Calculated properties

HSE06 + spin-orbit coupling predicts that p-type conduction in trigonal Hg3SiS2F6 (No. 164) has a thermoelectric power (TEP) at 600 K with doping of 1e+18 per cubic centimetre of 776 μV K⁻¹, a thermoelectric power (TEP) at 600 K with doping of 1e+19 per cubic centimetre of 577 μV K⁻¹, a thermoelectric power (TEP) at 600 K with doping of 1e+20 per cubic centimetre of 380 μV K⁻¹ and a thermoelectric power (TEP) at 600 K with doping of 1e+21 per cubic centimetre of 192 μV K⁻¹.
HSE06 + spin-orbit coupling gives p-type conduction in 4H-tin disulfide a thermoelectric power (TEP) at 600 K with doping of 1e+18 per cubic centimetre of 815 μV K⁻¹, a thermoelectric power (TEP) at 600 K with doping of 1e+19 per cubic centimetre of 616 μV K⁻¹, a thermoelectric power (TEP) at 600 K with doping of 1e+20 per cubic centimetre of 418 μV K⁻¹ and a thermoelectric power (TEP) at 600 K with doping of 1e+21 per cubic centimetre of 226 μV K⁻¹.
r²SCAN + spin-orbit coupling gives conduction electrons in monoclinic TaVO5 (No. 14) a thermoelectric power (TEP) at 600 K with doping of 1e+21 per cubic centimetre of -51 μV K⁻¹.
r²SCAN + spin-orbit coupling gives p-type conduction in orthorhombic SrP8N14 (No. 63) a thermoelectric power (TEP) at 600 K with doping of 1e+18 per cubic centimetre of 700 μV K⁻¹, a thermoelectric power (TEP) at 600 K with doping of 1e+19 per cubic centimetre of 502 μV K⁻¹, a thermoelectric power (TEP) at 600 K with doping of 1e+20 per cubic centimetre of 304 μV K⁻¹ and a thermoelectric power (TEP) at 600 K with doping of 1e+21 per cubic centimetre of 114 μV K⁻¹.
HSE06 + spin-orbit coupling predicts that conduction electrons in tetragonal PbTiO4 (No. 109) has a thermoelectric power (TEP) at 600 K with doping of 1e+18 per cubic centimetre of -496 μV K⁻¹, a thermoelectric power (TEP) at 600 K with doping of 1e+19 per cubic centimetre of -306 μV K⁻¹, a thermoelectric power (TEP) at 600 K with doping of 1e+20 per cubic centimetre of -162 μV K⁻¹ and a thermoelectric power (TEP) at 600 K with doping of 1e+21 per cubic centimetre of -65 μV K⁻¹.
r²SCAN + spin-orbit coupling gives electrons in Ba5Bi2O10 (Cc) a thermoelectric power (TEP) at 600 K with doping of 1e+18 per cubic centimetre of -533 μV K⁻¹, a thermoelectric power (TEP) at 600 K with doping of 1e+19 per cubic centimetre of -336 μV K⁻¹, a thermoelectric power (TEP) at 600 K with doping of 1e+20 per cubic centimetre of -154 μV K⁻¹ and a thermoelectric power (TEP) at 600 K with doping of 1e+21 per cubic centimetre of -21 μV K⁻¹.
HSE06 + spin-orbit coupling gives p-type conduction in cubic Sr6SnO8 (No. 225) a thermoelectric power (TEP) at 600 K with doping of 1e+18 per cubic centimetre of 811 μV K⁻¹, a thermoelectric power (TEP) at 600 K with doping of 1e+19 per cubic centimetre of 613 μV K⁻¹, a thermoelectric power (TEP) at 600 K with doping of 1e+20 per cubic centimetre of 415 μV K⁻¹ and a thermoelectric power (TEP) at 600 K with doping of 1e+21 per cubic centimetre of 223 μV K⁻¹.
HSE06 + spin-orbit coupling predicts that holes in YbB6 (Pm-3m) has a thermoelectric power (TEP) at 600 K with doping of 1e+18 per cubic centimetre of -54 μV K⁻¹, a thermoelectric power (TEP) at 600 K with doping of 1e+19 per cubic centimetre of -53 μV K⁻¹, a thermoelectric power (TEP) at 600 K with doping of 1e+20 per cubic centimetre of -38 μV K⁻¹ and a thermoelectric power (TEP) at 600 K with doping of 1e+21 per cubic centimetre of 34 μV K⁻¹.